compound; space group; functional; V_zz at the Sb nucleus [×10²¹ V/m²]; EFG asymmetry parameter η at the Sb site; Sb quadrupolar coupling magnitude [MHz]; highest-frequency Sb NQR line [MHz]; V_zz at the F nucleus [×10²¹ V/m²]; EFG asymmetry parameter η at the F site
Ca2SbF; Cmce; r2SCAN+rVV10; -4.35; 0.25; 57.1; 16.9; -1.02; 0.91